Calculated properties

- (0001) surface of fluorinated α-Al2O3, 15.3 F atoms/nm², reaction Al* + F* + Al(CH3)3(g) → Al(CH3)* + AlF(CH3)2(g) at a top Al atom (originally bonded to 3 O and 3 F), 1.37 nm² cell: ωB97M-V//r²SCAN+rVV10 (remark: not checked against measurements) ligand-uptake reaction energy 0.79 eV
- β-ZrF4(100) with one added ZrF4 unit, reaction Zr(CH3)3* + F* + Al(CH3)3(g) → Zr(CH3)4* + AlF(CH3)2(g) at the added Zr atom (originally bonded to 6 F), 1.54 nm² cell: ωB97M-V//r²SCAN+rVV10 (remark: not checked against measurements) ligand-uptake reaction energy 0.76 eV
- m-HfO2(-111), clean surface, reaction Hf(OiPr)2* + iPrOH(g) → Hf(OiPr)3* + H* (on O) at a top Hf atom (originally bonded to 6 O), 1.31 nm² cell: HSE06-D3(BJ)//r²SCAN+rVV10 (remark: not checked against measurements; a state may be metastable; crowded by its periodic images) ligand-uptake reaction energy -0.51 eV
- α-AlF3(01-12) at the pentacoordinated surface site, reaction Al* + F* + H2(g) → AlH* + HF(g) at a top Al atom (originally bonded to 5 F), 1.92 nm² cell: ωB97M-V//r²SCAN+rVV10 (remark: not checked against measurements; a state may be metastable) ligand-uptake reaction energy 2.28 eV